Simulation summary

crystal & case & functional & remark & initial-state O 1s core-level binding energy shift relative to the O average in the defect-free film [eV] & initial-state ΔBE(O 1s) vs. the same atom without the defect [eV] \\
\hline
amorphous-phase InGaZnO₄ & O atom (bonded to 2 In and 1 Ga; 3.09 Å from the defect) at interstitial H (charge -1; as H on metal; nearest metals Ga at 1.6 Å, Zn at 1.8 Å, Zn at 2.9 Å, Zn at 3.2 Å and Zn at 3.3 Å) & r2SCAN & not checked against measurements; a learned potential made the glass; the structure isn't a minimum in HSE06; usually not the lowest form at this charge; without the cell's charged background, about 0.2 eV higher per unit of positive charge; with the core hole its sign may differ & -0.06 & 0.04 \\
a-InGaZnO (In:Ga:Zn = 3:1:2) & O atom (bonded to 2 In and 1 Ga; to 3 In and 1 Ga without the defect; 2.89 Å from the defect) at interstitial H (charge +1; as a hydroxyl; nearest metals In at 2.6 Å, In at 2.7 Å, Ga at 2.9 Å, In at 3.0 Å and Ga at 3.1 Å) & r2SCAN & not checked against measurements; a learned potential made the glass; without the cell's charged background, about 0.2 eV higher per unit of positive charge; with the core hole its sign may differ & -0.01 & 0.14 \\
a-InGaZnO (In:Ga:Zn = 4:2:3) & O atom (bonded to 1 In and 1 Ga; 3.89 Å from the defect) at an O vacancy (charge +2; the missing O was bonded to 2 In and 2 Ga; nearest metals Ga at 2.3 Å, In at 2.3 Å, Ga at 2.6 Å, In at 2.6 Å and In at 3.4 Å) & r2SCAN & not checked against measurements; a learned potential made the glass; without the cell's charged background, about 0.2 eV higher per unit of positive charge; with the core hole its sign may differ & -1.31 & -0.03 \\
a-InGaZnO (In:Ga:Zn = 1:3:2) & O atom (bonded to 1 In, 1 Ga and 2 Zn; 3.69 Å from the defect) at an O vacancy holding one H (charge -1; as H on metal; the missing O was bonded to 1 In, 1 Ga and 2 Zn; nearest metals Ga at 1.5 Å, Zn at 1.9 Å, Zn at 2.6 Å, In at 2.7 Å and Ga at 3.6 Å) & r2SCAN & not checked against measurements; a learned potential made the glass; it may ionize in a larger cell; metals trap two of the electrons, and in HSE06 such forms are almost never as stable as charge +1; without the cell's charged background, about 0.2 eV higher per unit of positive charge; with the core hole its sign may differ & 0.17 & -0.09 \\